First-principles data

Formula  Symmetry  System  Theory  Result
Mg3Sb2  P-3m1  -  PBEsol  lowest zone-center optical phonon frequency (negative if imaginary) 75.32 cm⁻¹
cubic HgTe  F-43m  -1.6% [110] uniaxial strain  LDA  lowest zone-center optical phonon frequency (negative if imaginary) 118.9 cm⁻¹
CeOTe  F-43m  -  LDA  lowest zone-center optical phonon frequency (negative if imaginary) -127.5 cm⁻¹; refractive index difference ne − no 0.000
NbS2  -  freestanding sheet, in-plane strain: +6%, biaxial  PBE  lowest zone-center optical phonon frequency (negative if imaginary) 156.8 cm⁻¹
YScN2  P4/mmm  -  PBEsol  lowest zone-center optical phonon frequency (negative if imaginary) -133.9 cm⁻¹
half-Heusler LiInSn  F-43m  -  PBE  lowest zone-center optical phonon frequency (negative if imaginary) 144.2 cm⁻¹
InGaPAs  P3m1  under biaxial strain of +1% in the (11-20) plane, other dimensions fixed  PBEsol  lowest zone-center optical phonon frequency (negative if imaginary) 53.46 cm⁻¹
LiRhAl2  Fm-3m  -  PBEsol  lowest zone-center optical phonon frequency (negative if imaginary) 215.5 cm⁻¹
1T-TaSe2  P-3m1  at 2 GPa  PBE+D3(BJ)  lowest zone-center optical phonon frequency (negative if imaginary) 160.4 cm⁻¹
CuS  P42/mmc  at 20 gigapascals  LDA  lowest zone-center optical phonon frequency (negative if imaginary) 105.7 cm⁻¹
Cs3BrI2  I4/mmm  ε_biax = -1.5% in the (001) plane  PBEsol  lowest zone-center optical phonon frequency (negative if imaginary) 15.89 cm⁻¹; average high-frequency dielectric constant 2.850
L12 Ni3Si  -  ε_biax = +2% in the (001) plane  r2SCAN  lowest zone-center optical phonon frequency (negative if imaginary) 193.1 cm⁻¹
ordered In0.5Ga0.5N  P3m1  under biaxial strain of +1.5% in the (0001) plane, other dimensions fixed  LDA  lowest zone-center optical phonon frequency (negative if imaginary) 110.3 cm⁻¹
Au2Na  Fd-3m  -  PBE  lowest zone-center optical phonon frequency (negative if imaginary) 55.82 cm⁻¹
Sc2SnSiO7  Cm  -  SevenNet-l3i5 (machine-learned potential)  lowest zone-center optical phonon frequency (negative if imaginary) 70.75 cm⁻¹
AuCu2SbO4  P2/m  -  MACE-MPA-0 (machine-learned potential)  lowest zone-center optical phonon frequency (negative if imaginary) -96.34 cm⁻¹